Calculated properties

Within r2SCAN, an O atom (bonded to 2 In and 2 Ga; 2.79 Å from the defect) at an O vacancy (charge +2; the missing O was bonded to 1 In, 1 Ga and 1 Zn; nearest metals Ga at 2.3 Å, In at 2.5 Å, Zn at 2.7 Å, Ga at 2.7 Å and Ga at 3.2 Å) in a-InGaZnO4 (remark: not checked against measurements; a learned potential made the glass; without the cell's charged background, about 0.2 eV higher per unit of positive charge; with the core hole its sign may differ) is found to have an initial-state O 1s core-level shift (CLS) from the mean O binding energy in the defect-free film of 1.12 eV and an O 1s binding energy shift in the initial-state approximation, relative to the same atom without the defect of 0.50 eV.